DFT results

Formula	Space group	Method	Average DOS within approximately ±0.4 eV of the Fermi level [states/eV per atom]	DOS spin polarization near E_F [%]	Largest local spin magnetic moment μ_spin [μ_B]
MnZnSnSe4	Imma	DFT-PBEsol	0.424	19.74	3.450